Simulation summary

At the r2SCAN level, VAu [P4/nmm, tetragonal] (external pressure of 8 GPa) shows a DOS within ~0.2 eV of EF of 0.583 states/eV per atom, a mean Fermi speed of 3.755 10⁵ m/s, a spin polarization ratio near the Fermi energy of 25.83 % and a largest atomic spin magnetic moment of 0.804 μ_B.
According to LDA, YRh2Sn [I4/mmm, tetragonal] has a DOS within ~0.2 eV of EF of 0.355 states/eV per atom and a mean Fermi speed of 5.796 10⁵ m/s.
According to HSE06, Nb2Mo3Al [R-3m] has a DOS within ~0.2 eV of EF of 0.342 states/eV per atom.
At the WC level, Sc3Co2Ga [P4/mmm, tetragonal] (-3.6% uniaxial deformation along [001], cell otherwise fixed) shows a DOS within ~0.2 eV of EF of 0.493 states/eV per atom, a spin polarization ratio near the Fermi energy of 26.39 % and a largest atomic spin magnetic moment of 0.606 μ_B.
At the MGGAC level, LaNiCuSi [P63mc, hexagonal] (at the lattice parameters of SrNiCuSi) shows a DOS within ~0.2 eV of EF of 0.703 states/eV per atom.
At the HSE06 level, L12 Au3Ni [Pm-3m] (remark: doubtful) shows a DOS within ~0.2 eV of EF of 0.364 states/eV per atom and a mean Fermi speed of 8.563 10⁵ m/s.
According to r2SCAN, ordered LuP0.75Sb0.25 [Cmmm, orthorhombic] has a DOS within ~0.2 eV of EF of 0.098 states/eV per atom, an isotropic shear modulus μ (Hill approximation) of 61.62 GPa, an E_VRH of 149.1 GPa, a VRH Poisson's ratio of 0.210, a polycrystalline longitudinal sound velocity of 4.479 km/s and a shear sound speed (polycrystalline) of 2.713 km/s.
According to HSE06, Ru2Rh2Co [Immm, orthorhombic] has a DOS within ~0.2 eV of EF of 0.679 states/eV per atom, a spin polarization ratio near the Fermi energy of 16.74 % and a largest atomic spin magnetic moment of 2.203 μ_B.
According to SCAN, RhLi2Ga [P4/mmm] has a DOS within ~0.2 eV of EF of 0.353 states/eV per atom and a mean Fermi speed of 6.064 10⁵ m/s.
At the LAK level, Sc3AgIn2 [P4/mmm, tetragonal] shows a DOS within ~0.2 eV of EF of 0.709 states/eV per atom.
According to LDA, Sc2MnAuC [P4/mmm] (at 4 GPa) (remark: not the ground state) has a DOS within ~0.2 eV of EF of 0.900 states/eV per atom, a spin polarization ratio near the Fermi energy of -44.00 % and a largest atomic spin magnetic moment of 1.802 μ_B.
According to WC, LaRhZnGe2 [I-4m2, tetragonal] has a DOS within ~0.2 eV of EF of 0.547 states/eV per atom.
According to r2SCAN, SrMg2Cu [R3m, rhombohedral] has a DOS within ~0.2 eV of EF of 0.628 states/eV per atom, a mean Fermi speed of 5.861 10⁵ m/s, an isotropically averaged Drude plasma energy of 5.256 eV, an intraband plasma energy for polarisation parallel to the basal plane of 5.825 eV, a free-carrier plasma energy in the c direction of 3.874 eV and an orientation-averaged ρλ product of 12.92 10⁻¹⁶ Ω m².
At the HISS level, MgLaYAl [F-43m] shows a DOS within ~0.2 eV of EF of 0.448 states/eV per atom, a mean Fermi speed of 4.300 10⁵ m/s, an isotropic shear modulus μ (Hill approximation) of 38.62 GPa, an E_VRH of 92.74 GPa, a C11 of 78.62 GPa and a C12 of 38.11 GPa.
According to HSE06, AuAl4Si [P4/mmm, tetragonal] has a DOS within ~0.2 eV of EF of 0.255 states/eV per atom.
At the r2SCAN level, Zr2CSb [P63/mmc, hexagonal] shows a DOS within ~0.2 eV of EF of 0.483 states/eV per atom.
According to HSE06, Al2In2PAs3 [C2/m] has a DOS within ~0.2 eV of EF of 0.319 states/eV per atom.
At the TASK level, TaIr [Cmmm, orthorhombic] shows a DOS within ~0.2 eV of EF of 0.650 states/eV per atom and a mean Fermi speed of 5.218 10⁵ m/s.
According to LDA, Zr2RhHg [P4/mmm, tetragonal] has a DOS within ~0.2 eV of EF of 1.367 states/eV per atom and a mean Fermi speed of 2.652 10⁵ m/s.
According to LDA, Ti2InN [P63/mmc] has a DOS within ~0.2 eV of EF of 0.565 states/eV per atom.
At the rVV10 level, NbRh2Hg [I4/mmm, tetragonal] (ε_biax = +2% in the (001) plane) shows a DOS within ~0.2 eV of EF of 0.436 states/eV per atom and a mean Fermi speed of 5.007 10⁵ m/s.
According to HSE03, MgMnCo2 [P4/mmm, tetragonal] (-2.25% biaxial (001) strain at constant perpendicular cell length) (remark: doubtful: it relaxed to a cell whose proportions differ from the given one's by over 8%) has a DOS within ~0.2 eV of EF of 0.449 states/eV per atom, a spin polarization ratio near the Fermi energy of -34.17 %, a largest atomic spin magnetic moment of 4.038 μ_B, a strain-induced change in total energy of 8.134 meV atom⁻¹ and a half-trace of the in-plane stress tensor (compression negative) of -3.871 GPa.
At the r2SCAN level, LuRhPtAu [Pmmm] (on the lattice of ScRhPtAu) shows a DOS within ~0.2 eV of EF of 0.679 states/eV per atom and a mean Fermi speed of 3.788 10⁵ m/s.
At the r2SCAN level, B19 nickel titanium [Pmma, orthorhombic] (remark: doubtful: the average over energy may be far from the value at the Fermi level itself, and can even change the other way) shows a DOS within ~0.2 eV of EF of 0.829 states/eV per atom.